Simulation summary

According to DFT-r2SCAN, CsLi₃S₂ (No. 12) has a net moment of 0.0 μB/atom.
According to r²SCAN+rVV10, (BrF₅)(ClF₅) (No. 8) has a net moment of 0.0 μB/atom.